Computed values

Q: What does LDA give for B₄P₃Bi (space group Amm2, #38)?
A: The formation energy from the elements is 0.03 eV atom⁻¹.

Task: estimate the r²SCAN+rVV10 result for Sc2Se3 (space group Pnma).
Answer: harmonic mean of the directional hole effective masses 0.542 mₑ and median optical excitation energy 3.744 eV

Task: estimate the OFR2 result for the Fe-Ti-Ga compound FeTi₂Ga₂ (space group P4/mbm, #127) (-1.5% equibiaxial strain in (001)).
Answer: DOS within ~0.2 eV of EF 0.562 states/eV per atom, spin polarisation near the Fermi level 3.49 % and maximum atom-resolved spin moment 1.834 μB

Task: estimate the PBEsol result for ordered TaW₀.₅Mo₂.₅ (space group I4/mmm, #139).
Answer: bulk modulus B0 269 GPa